First-principles data

Calculations on hydrogen interstitial migration in Ge (path: the lowest for long-range travel, charge -1) with r2SCAN yield an E$_m$ of 0.57 eV.

With optB86b-vdW on r2SCAN geometries, we obtain for manganese interstitial migration in Ti [P6$_3$/mmc] (remark: not checked against measurements; activation energies built on it missed their lab check) an activation energy for migration in the [001] direction of 0.15 eV and a migration barrier in all three dimensions of 0.41 eV.

With HSE06 on r2SCAN geometries, we obtain for Cu migration by the vacancy mechanism in TiC [Fm-3m] (on C's site, paired with a vacancy of C) (remark: not checked against measurements; a hybrid on so coarse a k-mesh is unreliable in a metal; activation energies built on it missed their lab check) a migration barrier in all three dimensions of 2.84 eV.

With RPBE, we obtain for diffusion of the interstitial C along the Σ3 (111)[1-10] symmetric tilt grain boundary in CsCl-type RhAl (remark: not checked against measurements) a migration barrier E$_m$, [1$\bar{1}$0] direction of 0.78 eV, a migration barrier E$_m$, [11$\bar{2}$] direction of 0.78 eV, a minimum migration barrier over directions, relative to the bulk value of 0.31 eV and a migration barrier in the easiest direction minus the bulk's, plus the segregation energy of -1.58 eV.